Calculated properties

Formula & Case & Theory & Nuclear quadrupole coupling constant (NQCC) of gallium-69 [MHz] & Asymmetry parameter η & Spin density integrated over the atom's Voronoi cell [electrons] & net s-electron spin within the atom's projector augmented-wave sphere [electrons] & Spin-up minus spin-down p occupation in the atom's PAW sphere [electrons] & Nd↑ − Nd↓ in the atom's PAW sphere [electrons] \\
\hline
gallium(III) nitride & Sc(Ga)–As(N) pair, charge +2, spin 1, about Cs symmetry, nucleus: Ga with 3 N at 1.89 to 1.91 Å and 1 As at 2.39 Å, 2.39 Å from the atom with the most spin & HSE06 & 49.5 & 0.18 & 0.059 & -0.007 & 0.027 & 0.020 \\